Simulation summary

Crystal  Case  Functional  Cl-F distance (center to ligand) [Å]  Smallest F-Cl-F angle [degrees]  Largest F-Cl-F angle [degrees]
gaseous ClF4⁻  singlet, anion of: chlorine tetrafluoride  ωB97X-D3(BJ)  1.791  90  180